When N2VW in P3m1, No. 156 is calculated with MACE-MPA-0 (machine-learned potential) (remark: without LO-TO splitting), the maximum zone-center phonon frequency (no LO-TO splitting) is 501 1/cm.